First-principles data

compound  system  theory  remark  Al 2p3/2 BE shift from the substrate signal [eV]
bare α-Al2O3 (0001) substrate  surface Al atom (bonded to 3 O, and to N of the adsorbate; 0.4 Å above the adsorbate-free surface's top heavy atom) beside intact adsorbed SiH3(NiPr2), adsorbed at a surface density of 0.73 × 10¹⁴ per cm²  PBEsol ΔSCF on r2SCAN+rVV10 geometries  its lab check passed, but had no case like this; at best metastable, as a reacted form is lower  -0.34